First-principles data

We ran PBE+D3(BJ) on the Te$_{\mathrm{S}}$ defect in HfSnSSe$_{3}$ (space group P3m1, trigonal) (1 in 4) and found that its calculated maximum bandgap in the neighbourhood of the Fermi energy is 0.272 eV and its calculated HOMO-LUMO energy gap ΔE$_{HL}$ is 0.272 eV.

When the CaTi$_{2}$O$_{5}$(010) surface (space group Pmmn, orthorhombic) (5.9 Å film) is calculated with PBE, the calculated E$_{g}$ (direct) is 3.693 eV.

We ran SCAN on the neutral Li$_{\mathrm{i}}$ defect in CGeSi$_{14}$ (space group P$\bar{4}$m2, tetragonal) (32-atom cell, from the pure elements) (remark: doubtful: it includes the strain energy of another functional's geometry) and found that its ΔE$_{f}$ is 0.31 eV.

We ran PBEsol on the neutral S$_{\mathrm{Li}}$ defect in spinel LiTi$_{2}$S$_{4}$ (28-atom cell) (remark: doubtful) and found that its density of electronic states g(E) within roughly 0.4 eV on either side of the Fermi level is 0.469 states/eV per atom.